According to r²SCAN+D3(BJ), a neutral Sb-on-Y antisite (next to 1 Ge, 2 Sb and 3 Se) in Y6Ge2SbSe3 (P-1) (36-atom cell) has an electronic DOS in a window of about ±0.4 eV centered on the Fermi energy of 0.206 states/eV per atom. At the HISS level, a neutral v_Sc center in Mg-Sc-Ni compound MgScNi4 (F-43m, No. 216) (24 atoms/cell) shows an electronic DOS in a window of about ±0.4 eV centered on the Fermi energy of 0.598 states/eV per atom. According to GGA-PBEsol, a neutral v_Hf center (site 2 of 2) in hafnium titanium carbide (Hf2TiC3) (P-3m1, No. 164) (48 atoms/cell) has an electronic DOS in a window of about ±0.4 eV centered on the Fermi energy of 0.261 states/eV per atom. According to r2SCAN meta-GGA, BaLaGe2 (Cmcm) has an electronic DOS in a window of about ±0.4 eV centered on the Fermi energy of 0.649 states/eV per atom.